DFT results

## interstitial H near the interface of amorphous HfO2 on amorphous In2O3, 3.4 Å into the amorphous HfO2 from interface 1, bonded to 1 O at charge +1, bonded to 2 Hf at charge -1
TASK results
remark: one site in one model; not converged with the cell's size; its depth differs with its charge; the same calculation in HSE06 missed its lab check
spacing of the (q/q−1) and (q+1/q) charge transition levels, U_eff = ε(q/q−1) − ε(q+1/q), at q = 0: -5.13 eV